compound, space group, method, remark, result
Ca2Sc2Si2O, #139, r2SCAN + spin-orbit coupling, "The undoped crystal's own electrons and holes change the coefficient by 10 μV/K or more up to 10²⁰ per cm³ at 300 K, up to 10²⁰ at 600 K and up to 10²¹ at 900 K, and the second set's often at heavier doping and lower temperature too. Those values, of which some even have their sign reversed, hang on the overlap, and on giving electrons and holes the same relaxation time. r2SCAN can close a real gap", undoped electrical conductivity over relaxation time along the a axis at 300 K 39 ×10¹⁸ per Ω m s; undoped electrical conductivity over relaxation time along the a axis at 600 K 42 ×10¹⁸ per Ω m s; undoped electrical conductivity over relaxation time along the a axis at 900 K 47 ×10¹⁸ per Ω m s; intrinsic σ/τ along c at 300 K 24 ×10¹⁸ per Ω m s; intrinsic σ/τ along c at 600 K 26 ×10¹⁸ per Ω m s; intrinsic σ/τ along c at 900 K 28 ×10¹⁸ per Ω m s
Ag2HgSiTeSe3, Cm, r2SCAN + spin-orbit coupling, "The undoped crystal's own electrons and holes change the coefficient by 10 μV/K or more up to 10¹⁹ per cm³ at 600 K and up to 10²⁰ at 900 K, and the second set's often at heavier doping and lower temperature too. Those values, of which some even have their sign reversed, hang on the gap, and on giving electrons and holes the same relaxation time. r2SCAN usually makes a gap too narrow. HSE06 gives these bands a gap of 0.81 eV", "relaxation-time-normalized conductivity at 300 K (undoped, third-highest principal value) 0.0029 ×10¹⁸ per Ω m s; relaxation-time-normalized conductivity at 600 K (undoped, third-highest principal value) 0.18 ×10¹⁸ per Ω m s; relaxation-time-normalized conductivity at 900 K (undoped, third-highest principal value) 0.78 ×10¹⁸ per Ω m s"
Cu6SnWS8, #216, HSE06 + spin-orbit coupling, -, electrical conductivity per relaxation time σ/τ of the undoped material at 900 K 0.00035 ×10¹⁸ per Ω m s
Sn2P2Se6, P21/c, HSE06 + spin-orbit coupling, -, electrical conductivity per relaxation time σ/τ of the undoped material at 900 K 0.00039 ×10¹⁸ per Ω m s